Simulation summary

r²SCAN predicts that Ni5Zn4Al (P4/mmm) has an absorption cross section per particle volume (C_abs/V) for a small sphere immersed in water, 400 to 700 nm of 26 μm²/μm³ and an absorption cross section per particle volume (C_abs/V) for a small sphere immersed in water, 700 to 1350 nm of 5.6 μm²/μm³.
r²SCAN predicts that MgIrIn (Pmmm) has an absorption cross section per particle volume (C_abs/V) for a small sphere immersed in water, 400 to 700 nm of 27 μm²/μm³ and an absorption cross section per particle volume (C_abs/V) for a small sphere immersed in water, 700 to 1350 nm of 14 μm²/μm³.
r²SCAN predicts that Th₂RuPt₃Si₄ (#115) has an absorption cross section per particle volume (C_abs/V) for a small sphere immersed in water, 400 to 700 nm of 12 μm²/μm³ and an absorption cross section per particle volume (C_abs/V) for a small sphere immersed in water, 700 to 1350 nm of 4.8 μm²/μm³.
r²SCAN gives Pd₂CuSn (#59) an absorption cross section per particle volume (C_abs/V) for a small sphere immersed in water, 400 to 700 nm of 27 μm²/μm³ and an absorption cross section per particle volume (C_abs/V) for a small sphere immersed in water, 700 to 1350 nm of 5.6 μm²/μm³.
r²SCAN gives CaNi₄SbP₂ (#123) an absorption cross section per particle volume (C_abs/V) for a small sphere immersed in water, 400 to 700 nm of 21 μm²/μm³ and an absorption cross section per particle volume (C_abs/V) for a small sphere immersed in water, 700 to 1350 nm of 9.1 μm²/μm³.
r²SCAN gives YPtCu (#187) an absorption cross section per particle volume (C_abs/V) for a small sphere immersed in water, 400 to 700 nm of 15 μm²/μm³ and an absorption cross section per particle volume (C_abs/V) for a small sphere immersed in water, 700 to 1350 nm of 6.9 μm²/μm³.
r²SCAN gives Tb₄ZrAl₁₅ (#166) an absorption cross section per particle volume (C_abs/V) for a small sphere immersed in water, 400 to 700 nm of 11 μm²/μm³ and an absorption cross section per particle volume (C_abs/V) for a small sphere immersed in water, 700 to 1350 nm of 4.5 μm²/μm³.
r²SCAN predicts that RhPd2PtSn2 (Pmc21) has an absorption cross section per particle volume (C_abs/V) for a small sphere immersed in water, 400 to 700 nm of 18 μm²/μm³ and an absorption cross section per particle volume (C_abs/V) for a small sphere immersed in water, 700 to 1350 nm of 4.2 μm²/μm³.